Calculated properties

Task: estimate the HSE06 result for defect chalcopyrite ZnGa<sub>2</sub>S<sub>4</sub> in I-4.
Answer: calculated band gap 3.54 eV

Task: estimate the r2SCAN, of the electrons alone, at long wavelengths result for Rb<sub>4</sub>Re<sub>2</sub>O<sub>9</sub> in P1.
Answer: refractive index 1.609 and birefringence 0.035